First-principles data

| crystal | symmetry | system | theory | remark | result |
|---|---|---|---|---|---|
| polar orthorhombic (Pca21) ZrO2 with In on 6.25% of the cation sites and compensating vacancies on 1.56% of the O sites | - | (001) film, biaxial strain ε = -2%, one quasi-random cation arrangement in a Zr30In2O63 cell | PBEsol | not checked against measurements | lattice constant a 5.152 Å; lattice constant b 4.959 Å; lattice constant c 5.160 Å |
| H-covered GaN(000-1) | - | reaction H(g) + H* → H2(g) (abstraction by a radical) at a surface N atom, H on three top atoms in four, 1.05 nm² cell | transition-state theory on r2SCAN+rVV10 | this method missed its lab check on barriers | log10 of the rate of crossing the barrier in s⁻¹ (from the gas at 1 Torr, per free site, 700 °C) 4.8; log10 of the rate of crossing the barrier in s⁻¹ (from the gas at 1 Torr, per free site, 900 °C) 5.0; log10 of the rate of crossing the barrier in s⁻¹ (from the gas at 1 Torr, per free site, 1100 °C) 5.1 |
| 4H-SiC | P63mc | F on C's site next to interstitial N, 4H polytype, charge +1, spin 1/2, on the hexagonal site of C, about Cs symmetry, nucleus: Si with 4 C at 1.88 Å, 4.26 Å from the atom with the most spin | HSE06 | a lower, rearranged state exists | net spin on the atom (in its Voronoi cell) 0.017 electrons; net s spin on the atom (in its PAW sphere) 0.002 electrons; net p spin on the atom (in its PAW sphere) 0.010 electrons; net d spin on the atom (in its PAW sphere) 0.002 electrons |
| gas-phase reaction AuMe(vtms) → AuMe + SiMe3(vinyl) | - | vtms: vinyltrimethylsilane | a collision-limit estimate on ωB97M(2)//PBE0-D3(BJ) | not checked against measurements | log10 of an upper bound on the high-pressure rate constant in s⁻¹ (200 °C) 2.8; log10 of an upper bound on the high-pressure rate constant in s⁻¹ (300 °C) 5.4; log10 of an upper bound on the high-pressure rate constant in s⁻¹ (400 °C) 7.2 |
| the gas-phase dissociation Al(AsH3) → Al + AsH3 | - | - | r2SCAN-D4//ωB97X-D3(BJ) | not checked against measurements | bond dissociation energy at 0 K 0.33 eV |
| amorphous oxide of In and Zn in the atomic ratio 1:3 | - | Zn atom (bonded to 4 O at 1.86 to 2.08 Å), quenched structure 4, no defects | r2SCAN with semicore states | such values missed their lab check; a learned potential made the glass | quadrupole coupling C_Q of ⁶⁷Zn -29.3 MHz |
| the reaction CCHCHCH(C)O* → CHCHC* + CCHO* on Ir(211) | - | - | harmonic transition-state theory on optB88-vdW//rev-vdW-DF2 | the same calculation in rev-vdW-DF2 missed its lab check on barriers | log10 of the forward rate constant in s⁻¹ (200 °C) 7.0; log10 of the forward rate constant in s⁻¹ (300 °C) 8.2; log10 of the forward rate constant in s⁻¹ (400 °C) 9.0; log10 of the backward rate constant in s⁻¹ (300 °C, per site at unit coverages) 1.0 |
| V_O near the a-HfO2/a-InGa3Zn2O8 interface | - | 1.0 Å into the amorphous HfO2 from interface 1, total charge 0, reaction: the O vacancy + H2 → 2 H on its cations | r2SCAN+rVV10 | one path at one site in one model; the H2 is bound to the site; the reactants have a lower arrangement; not checked against measurements | forward barrier 0.05 eV; reaction energy (final less initial state) -1.50 eV |
| gas-phase oxidative addition Rh(C2H4)Cp + SiH2Cl2 → Rh(SiH2Cl)(C2H4)CpCl | - | - | collision theory for hard spheres 5 Å across | not checked against measurements; no saddle was found, and the real rate may be far lower; may be far slower at low pressure | log10 of an upper bound on the rate constant in cm³ molecule⁻¹ s⁻¹ (100 °C, high-pressure limit) -9.6; log10 of an upper bound on the rate constant in cm³ molecule⁻¹ s⁻¹ (200 °C, high-pressure limit) -9.5; log10 of an upper bound on the rate constant in cm³ molecule⁻¹ s⁻¹ (300 °C, high-pressure limit) -9.5; log10 of an upper bound on the rate constant in cm³ molecule⁻¹ s⁻¹ (400 °C, high-pressure limit) -9.4 |
| Mo(CO)6 on Si(111) terminated by one H atom per surface Si atom | - | molecular adsorbate, areal density 0.87 nm⁻² | CCSD(T)-corrected RPA+rSE//r2SCAN+rVV10 | not checked against measurements | adsorption energy (negative if bound) -0.30 eV |
| amorphous In-Ga-Zn-O (In:Ga:Zn = 5:1:3) | - | O atom (bonded to 4 In at 2.15 to 2.22 Å) (the highest in coupling of 3 such), quenched structure 1, no defects | LAK on r2SCAN geometries | such values missed their lab check; a learned potential made the glass | quadrupole coupling C_Q of ¹⁷O 2.56 MHz |
| O in-diffusion at Co/Si-terminated CoSi(100) | - | O areal density 1.3 nm⁻², initial state: most stable surface site, final state: most stable subsurface site no deeper than 2.15 Å | rev-vdW-DF2 + harmonic transition-state theory | not checked against measurements | log10 of the rate constant in s⁻¹ (200 °C) -19.6; log10 of the rate constant in s⁻¹ (300 °C) -14.0; log10 of the rate constant in s⁻¹ (400 °C) -10.0 |
| wurtzite AlN with Ti on 4.17% of the cation sites and C on 4.17% of the anion sites | - | stress-free, Al46Ti2C2N46 SQS supercell, one configuration | r2SCAN | - | static permittivity perpendicular to c (at fixed strain) 8.13; static permittivity along c (at fixed strain) 10.06 |
| CrB-type calcium monosilicide | Cmcm, no. 63 | - | r2SCAN | not checked against measurements | ballistic conductance per area (across the (001) plane) 0.302 ×10¹⁵ S/m²; ballistic conductance per area (across the (100) plane) 0.229 ×10¹⁵ S/m²; ballistic conductance per area (across the (010) plane) 0.160 ×10¹⁵ S/m²; ballistic conductance per area (across the (110) plane) 0.228 ×10¹⁵ S/m²; ballistic conductance per area (across the (101) plane) 0.279 ×10¹⁵ S/m²; ballistic conductance per area (across the (011) plane) 0.289 ×10¹⁵ S/m² |
| gas-phase dissociative ionization e⁻ + GaMe3(SMe2) → GaMe3 + Me2S⁺ + 2 e⁻ | - | - | ωB97M-V//ωB97X-D3(BJ) | not checked against measurements | thermochemical threshold energy at 0 K 9.10 eV |
| OH-terminated SiO2(101) (α-cristobalite, single silanols, 4.9 OH nm⁻²) | - | etch step (*NH)(*O)2SiF + HF(g) + NH3(g) → (*NH)(*O)SiF2 + *OH + NH3(g) (HF breaking the Si-O back bond, with NH3 as the proton's relay; NH in place of one of the site's O neighbours), computational cell spanning 1.63 nm² in the surface plane | r2SCAN+rVV10 | - | highest occupied level of the slab (before the step, relative to vacuum) -7.45 eV; lowest unoccupied level of the slab (before the step, relative to vacuum) -1.46 eV; highest occupied level of the slab (after the step, with any gaseous product gone, relative to vacuum) -7.36 eV; lowest unoccupied level of the slab (after the step, with any gaseous product gone, relative to vacuum) -1.51 eV |